Computed values

We ran PET-OMat-S (machine-learned potential) on AuAgZn2In2 (P3m1) (remark: without LO-TO splitting) and found that its highest optical phonon frequency at Γ is 146 1/cm.
We ran LDA on rhombohedral arsenic trichloride (R-3, No. 148) (at 4 GPa) (remark: doubtful: it relaxed to a cell whose proportions differ from the given one's by over 8%; without LO-TO splitting) and found that its highest optical phonon frequency at Γ is 321 1/cm.